At the r2SCAN-D4//ωB97X-D3(BJ) level, the gas-phase dissociation Si(NMe2)3(NEtMe) → Si(NMe2)3 + NEtMe (remark: not checked against measurements) shows a 0 K bond dissociation energy of 3.80 eV.

According to r2SCAN-D4//ωB97X-D3(BJ), the loss of C2H4 from InH3(C2H4) to give InH3 in the gas phase (remark: not checked against measurements) has a 0 K bond dissociation energy of 0.38 eV.

At the B2GP-PLYP-D3(BJ)//ωB97X-D3(BJ) level, the gas-phase dissociation ZnEt(OSiMe3) → ZnEt + OSiMe3 (remark: not checked against measurements) shows a 0 K bond dissociation energy of 4.64 eV.

According to r2SCAN-D4//ωB97X-D3(BJ), BI → B + I (gas phase) (remark: not checked against measurements) has a 0 K bond dissociation energy of 3.48 eV.

According to B2GP-PLYP-D3(BJ)//ωB97X-D3(BJ), the splitting of a free RuBr(CO)3 molecule into neutral Ru(CO)3 and Br fragments (remark: not checked against measurements) has a 0 K bond dissociation energy of 2.80 eV.

At the ωB97M-V//ωB97X-D3(BJ) level, the splitting of a free AlHF2 molecule into neutral AlHF and F fragments (remark: not checked against measurements) shows a 0 K bond dissociation energy of 6.79 eV.

At the r2SCAN-D4//ωB97X-D3(BJ) level, the gas-phase dissociation WCp → W + Cp (remark: not checked against measurements; a ground state's spin is unsure; a structure keeps a stray imaginary mode) shows a 0 K bond dissociation energy of 3.18 eV.

At the r2SCAN-D4//ωB97X-D3(BJ) level, the loss of CO from W(CO)2(N2) to give W(CO)(N2) in the gas phase (remark: not checked against measurements; a ground state's spin is unsure) shows a 0 K bond dissociation energy of 2.94 eV.

At the CCSD(T)//ωB97X-D3(BJ) level, the gas-phase dissociation RuOCl → RuCl + O (remark: not checked against measurements; some of this molecule's thresholds have a large triples correction; a ground state's spin is unsure) shows a 0 K bond dissociation energy of 4.81 eV.

At the r2SCAN-D4//ωB97X-D3(BJ) level, the splitting of a free BHCl2 molecule into neutral BCl2 and H fragments (remark: not checked against measurements) shows a 0 K bond dissociation energy of 4.21 eV.

According to B2GP-PLYP-D3(BJ)//ωB97X-D3(BJ), the splitting of a free MoO2Cl2 molecule into neutral MoOCl2 and O fragments (remark: not checked against measurements) has a 0 K bond dissociation energy of 6.41 eV.

At the PBE0-D3(BJ)//ωB97X-D3(BJ) level, the splitting of a free SiH2(CF3) molecule into neutral SiH(CF3) and H fragments (remark: not checked against measurements) shows a 0 K bond dissociation energy of 2.93 eV.

According to PBE0-D3(BJ)//ωB97X-D3(BJ), the gas-phase dissociation Ni(acac)2 → Ni(acac) + acac (acac: acetylacetonato) (remark: not checked against measurements; a ground state's spin is unsure) has a 0 K bond dissociation energy of 3.74 eV.

According to r2SCAN-D4//ωB97X-D3(BJ), the splitting of a free MoCl4Br molecule into neutral MoCl3Br and Cl fragments (remark: not checked against measurements) has a 0 K bond dissociation energy of 2.08 eV.

According to B2GP-PLYP-D3(BJ)//ωB97X-D3(BJ), the splitting of a free GaF2(OH) molecule into neutral GaF(OH) and F fragments (remark: not checked against measurements) has a 0 K bond dissociation energy of 5.24 eV.

According to PBE0-D3(BJ)//ωB97X-D3(BJ), the splitting of a free TaCl4(OAc) molecule into neutral TaCl3(OAc) and Cl fragments (remark: not checked against measurements) has a 0 K bond dissociation energy of 3.85 eV.

According to CCSD(T)//ωB97X-D3(BJ), the loss of OH from MoF2(OH) to give MoF2 in the gas phase (remark: not checked against measurements) has a 0 K bond dissociation energy of 4.45 eV.

According to B2GP-PLYP-D3(BJ)//ωB97X-D3(BJ), the gas-phase dissociation TiCl4(NMe3) → TiCl3(NMe3) + Cl (remark: not checked against measurements) has a 0 K bond dissociation energy of 3.18 eV.

At the CCSD(T)//ωB97X-D3(BJ) level, the gas-phase dissociation TaO2Cl → TaOCl + O (remark: not checked against measurements; a ground state's spin is unsure; lacks the spin-orbit correction) shows a 0 K bond dissociation energy of 7.00 eV.

At the B2GP-PLYP-D3(BJ)//ωB97X-D3(BJ) level, the loss of NH3 from BF(NH3) to give BF in the gas phase (remark: not checked against measurements) shows a 0 K bond dissociation energy of 0.04 eV.

According to ωB97M-V//ωB97X-D3(BJ), the gas-phase dissociation InMe(SiH3) → InMe + SiH3 (remark: not checked against measurements) has a 0 K bond dissociation energy of 1.13 eV.

According to B2GP-PLYP-D3(BJ)//ωB97X-D3(BJ), the gas-phase dissociation CHCl=CHCl → CHClCH + Cl (parent molecule: (Z)-1,2-dichloroethylene) (remark: not checked against measurements) has a 0 K bond dissociation energy of 3.97 eV.

At the r2SCAN-D4//ωB97X-D3(BJ) level, the gas-phase dissociation Nb(SH)2 → Nb(SH) + SH (remark: not checked against measurements) shows a 0 K bond dissociation energy of 3.64 eV.

At the B2GP-PLYP-D3(BJ)//ωB97X-D3(BJ) level, the gas-phase dissociation SiMe2(OSiMe3)2 → SiMe2(OSiMe3) + OSiMe3 (parent molecule: octamethyltrisiloxane) (remark: not checked against measurements) shows a 0 K bond dissociation energy of 6.11 eV.

At the CCSD(T)//ωB97X-D3(BJ) level, the gas-phase dissociation AlMe(NH2) → AlMe + NH2 (remark: not checked against measurements) shows a 0 K bond dissociation energy of 2.95 eV.

According to B2GP-PLYP-D3(BJ)//ωB97X-D3(BJ), the splitting of a free WClBr2 molecule into neutral WClBr and Br fragments (remark: not checked against measurements; a ground state's spin is unsure) has a 0 K bond dissociation energy of 3.92 eV.

At the r2SCAN-D4//ωB97X-D3(BJ) level, the gas-phase dissociation TiCl(OMe)2 → Ti(OMe)2 + Cl (remark: not checked against measurements) shows a 0 K bond dissociation energy of 5.02 eV.

According to B2GP-PLYP-D3(BJ)//ωB97X-D3(BJ), the gas-phase dissociation Al(allyl)3 → Al(allyl)2 + allyl (remark: not checked against measurements) has a 0 K bond dissociation energy of 2.75 eV.

According to ωB97M-V//ωB97X-D3(BJ), the gas-phase dissociation nPrCHO → CH2CHO + C2H5 (parent molecule: butanal) (remark: not checked against measurements) has a 0 K bond dissociation energy of 3.45 eV.

At the ωB97M-V//ωB97X-D3(BJ) level, the gas-phase dissociation TMCTS → C3H13O4Si4 (SMILES C[SiH]1O[SiH]O[SiH](C)O[SiH](C)O1) + CH3 (parent molecule: 2,4,6,8-tetramethylcyclotetrasiloxane) (remark: not checked against measurements) shows a 0 K bond dissociation energy of 4.14 eV.

At the r2SCAN-D4//ωB97X-D3(BJ) level, the gas-phase dissociation InMe(OH) → In(OH) + CH3 (remark: not checked against measurements) shows a 0 K bond dissociation energy of 0.64 eV.

According to r2SCAN-D4//ωB97X-D3(BJ), the gas-phase dissociation ScH(vinyl)2 → Sc(vinyl)2 + H (remark: not checked against measurements) has a 0 K bond dissociation energy of 3.08 eV.